Calculated properties

- rock-salt LuTe (space group Fm-3m): r2SCAN+rVV10 density of states at the Fermi level 0.53 per eV per atom
- Au<sub>4</sub>Ca<sub>3</sub>Mg<sub>4</sub> (space group Immm): r2SCAN density of states at the Fermi level 0.43 per eV per atom